{"formula": "ordered W0.75Mo0.25Se2", "sg": "P-6m2, hexagonal", "xc": "strained cells' levels (r2SCAN, without spin-orbit coupling)", "electron deformation potential [eV]": 2.2}
{"formula": "Re2WHfN6", "sg": "C2221, orthorhombic", "xc": "HSE06", "computed VBM–CBM gap [eV]": 0.5}
{"formula": "Zr4Mg4Y", "sg": "I4/mmm, tetragonal", "case": "spin-orbit: if heavy", "xc": "isotropic Eliashberg theory in r2SCAN", "superconducting critical temperature Tc from the isotropic Eliashberg equations [K]": 3.1}
{"formula": "ScGdK2S4", "sg": "P2/m, monoclinic", "xc": "r2SCAN with the gap of HSE06, with independent particles", "extinction coefficient k of the film at 193 nm": 1.13, "refractive index n of the film at 193 nm": 2.17}
{"formula": "Tc6Cu3LiTe3S8", "sg": "R-3c, rhombohedral", "xc": "r2SCAN", "bulk modulus K [GPa]": 40}
{"formula": "OsPtBeSi", "sg": "P21", "xc": "r2SCAN", "cell volume per atom [Å³ per atom]": 13}
{"formula": "ordered Hg0.75Cd0.25Br2", "sg": "R-3m, rhombohedral", "xc": "r2SCAN+rVV10", "E_form [eV atom⁻¹]": -0.7}
{"formula": "TaK2SbO6", "sg": "Fm-3m, cubic", "case": "temperature: 300", "xc": "Boltzmann equation in r2SCAN", "directionally averaged lattice thermal conductivity κL at 300 K from the r2SCAN phonon BTE [W m-1 K-1]": 18.95, "smallest principal value of the lattice thermal conductivity tensor at 300 K calculated with the r²SCAN functional [W m-1 K-1]": 18.9, "max/min LTC anisotropy at 300 K (DFT-r2SCAN + BTE)": 1.00, "r2SCAN BTE mode-averaged phonon linewidth normalized by frequency at 300 K [%]": 0.94, "relative coherence contribution to the lattice thermal conductivity at 300 K (BTE, r2SCAN) [%]": 2.53}
{"formula": "Sc4SbSeBr4", "sg": "P-3m1, trigonal", "xc": "r2SCAN, for the best-conducting or the mean polarisation", "remark": "above a zero of ε1 at 1.38 eV that is too damped to count", "lowest plasmon energy ħω_p (highest-conductivity or averaged polarization) [eV]": 10.57}
{"formula": "TiMnSiO5", "sg": "C2/c, monoclinic", "xc": "HSE06, on the structure from r2SCAN+U, of the electrons alone, at long wavelengths", "birefringence": 0.133, "refr. index": 2.023}
{"formula": "NiNb2", "sg": "I4/mcm, tetragonal", "case": "(211) slab, no spin", "xc": "r2SCAN", "work function Φ [eV]": 4.3}
{"formula": "WMoS4", "sg": "P-3m1", "xc": "r2SCAN+rVV10", "cell volume per atom [Å³ per atom]": 18}
{"formula": "ErHS", "sg": "P-6m2", "xc": "r2SCAN", "remark": "4f moments left out", "net spin moment [Bohr magnetons per atom]": 0.0}
{"formula": "InPt2Dy2", "sg": "P4/mbm, tetragonal", "xc": "r2SCAN", "calculated density [g/cm3]": 12.68, "density of states at the Fermi energy [per eV per atom]": 0.57}
{"formula": "GaV6Si", "sg": "Pm-3, cubic", "xc": "PBEsol", "net spin moment [Bohr magnetons per atom]": 0.0}
{"formula": "K2HgCdSb2", "sg": "P-6m2", "case": "(0001) surface", "xc": "r2SCAN+rVV10", "surface energy [J/m²]": 0.4}